formula, space group, case, functional, remark, result, lab value
2H-SnS2, P-3m1, -, optB88-vdW, -, formation energy -0.48 eV per atom, "formation enthalpy -36.7 kcal/mol, or -0.53 eV/atom (berndtite)"
(10-10) intermetallic Ir3CuCo2Al6 surface, "P-3m1, No. 164", 7.3 Å thin film, PBE, -, electronic density of states near the Fermi level (within about 0.2 eV) 0.469 states/eV per atom, -
CGe7, "P3m1, No. 156", -, PET-OMat-S (machine-learned potential), -, frequency of the lowest Γ-point optical mode (negative values denote imaginary frequencies) 48.81 cm^-1, -
intermetallic LiIn, "Pm-3m, No. 221", -, optB86b-vdW, -, electronic density of states near the Fermi level (within about 0.2 eV) 0.304 states/eV per atom; average Fermi velocity 12.18 10⁵ m/s, -
Br4CoCr3S4, "Amm2, No. 38", "atomically thin sheet, 1 layer thick", rev-vdW-DF2, -, largest atomic spin magnetic moment 2.808 μB, -
SrPbBa2Ti4O12, I4/mmm, -, PBEsol, doubtful, hole eff. mass (directional harmonic avg.) 1.284 mₑ, -
Cu4Cl3Br, P3m1, "Se substituting for Cl (site 3 of 3), 1 in 12", PBEsol, -, unit-cell edge length a 3.775 Å; lattice parameter c 12.59 Å; mean dopant–neighbour distance over the 4 closest atoms 2.280 Å; change in cell volume per atom 0.826 %, -
(10-10) wurtzite HgTe surface, "P63mc, No. 186", 4.0 Å thin film, PBE, -, calculated energy band gap 0.97 eV, bulk HgTe (phase not stated): band gap 0.0 eV (zero-gap material)
(100) As2Ga3Sb surface, "C2, No. 5", 12.4 Å thin film, PW91, doubtful: it includes the strain energy of another functional's geometry, γ_surf 0.50 J/m2, -
O2Ti(B), "C2/m, No. 12", "(001) surface plane, 19.0 Å thin film", PBE, -, conduction band minimum below the vacuum level 4.40 eV, "TiO2 (rutile, P42/mnm): electron affinity 3.9 eV (approximate)"
(11-20) Al3AsPSb surface, "P3m1, No. 156", 8.2 Å thin film, PBE+D3(BJ), -, conduction band minimum below the vacuum level 4.26 eV, -
Hf2ZrS6 (hafnium zirconium sulfide), "C2/m, No. 12", "atomically thin sheet, 1 layer thick", PBE0@PBE, -, conduction band minimum below the vacuum level 4.50 eV, -
AlCd3GaO8Sn, "Cm, No. 8", -, PBE, -, average distance from Ga to its 5 nearest neighbors 1.982 Å; average distance from Al to its 5 nearest neighbors 1.921 Å, -
CaBe2As2 (calcium beryllium arsenide), "P-3m1, No. 164", "(11-20) surface plane, 7.6 Å thin film", HSE06, -, calculated energy band gap 1.95 eV, -
S3SeSn2, "Pm, No. 6", -, LDA, doubtful, CBM effective mass 0.32 mₑ, -
Ga3AlAs2P2, Cm, -, SevenNet-l3i5+D3(BJ) (machine-learned potential), -, average volume per atom 21.3 A^3/atom, -
Al2AsIn2P3, "Cm, No. 8", -, PBE, -, hole eff. mass (directional harmonic avg.) 0.198 mₑ; highest Γ-point phonon frequency of the simulation cell 401.2 cm^-1, -
B2NP, R3m, "(11-20) surface, 5.8 Å film", HSE06, -, calculated energy band gap 2.03 eV, -
alpha-GeTe, -, -, HSE06@PBE, -, calculated lowest direct bandgap 1.057 eV, -
Ti2TaVSi4 (titanium tantalum vanadium silicide), "Pmm2, No. 25", "niobium-on-vanadium substitution (Nb(V)), 1 out of 4", MACE-MPA-0 (machine-learned potential), -, substitution energy -0.19 eV, -
InTe (indium telluride), "P-6m2, No. 187", "atomically thin sheet, 1 layer thick", LDA, -, CBM effective mass 0.14 mₑ, -
Cd2Cl5IMg4P2, "I4/mmm, No. 139", -, PET-OMat-S (machine-learned potential), -, Voigt–Reuss–Hill shear modulus 27.29 GPa; VRH Young's modulus 68.73 GPa; highest Γ-point phonon frequency of the simulation cell 326.3 cm^-1; mixing energy relative to Mg2CdPCl3 and Mg2CdPI3 in the P4/mmm structure 1.889 meV/atom, -
Hf4ZrTiN4, Pm, -, PET-MAD-S 1.6 (machine-learned potential), -, polycrystalline transverse sound velocity 2.985 km s⁻¹; Debye temperature from elastic wave velocities 414.1 K, -
MgZn2Te3 (magnesium zinc telluride), "P3m1, No. 156", -, HSE06@PBE, -, calculated energy band gap 2.24 eV, -
ScGe2NbO8, I-4, "neutral Nb-on-Ge antisite (site 2 of 2), 24-atom cell", PBEsol, doubtful, total spin magnetic moment of the cell 1 μB; largest atomic spin magnetic moment 0.230 μB, -
intermetallic BaSrBi, "I4/mmm, No. 139", -, PET-MAD-S 1.6 (machine-learned potential), -, average volume per atom 41.4 A^3/atom, -
CSi, "I-4m2, No. 119", "boron-on-carbon substitution (B(C)), (001)-oriented, in-plane biaxial strain of +1%, 1 of 16 sites doped", SevenNet-0 (machine-learned potential), -, substitution energy 1.52 eV, -
TaWSi4, C2/m, "neutral Si vacancy (next to 5 Si, 2 Ta and 3 W), 36-atom cell", PBE, -, "avg. 1NN radial relaxation around the defect (+ outward, − inward) -0.025 Å; maximum host-atom displacement Δr_max 0.127 Å", -
ZrTiAl2Sb2, F222, "As substituting for Sb, 25% As", PBEsol, -, electronic density of states near the Fermi level (within about 0.4 eV) 0.468 states/eV per atom, -
(100) As2Ga3P surface, "Imm2, No. 44", 4.0 Å thin film, PBE, -, average nearest-neighbor distance 2.363 Å; extent of the slab's atomic coordinates along the surface normal 2.599 Å; closest atom–atom distance 2.313 Å, -
(100) β-Ga2O3 surface, -, 11.9 Å thin film, LDA, doubtful: it includes the strain energy of another functional's geometry, γ_surf 0.80 J/m2, -
C15 ZrZn2, Fd-3m, "neutral Zn-on-Zr antisite, 24-atom cell", AM05, -, electronic density of states near the Fermi level (within about 0.4 eV) 0.753 states/eV per atom, -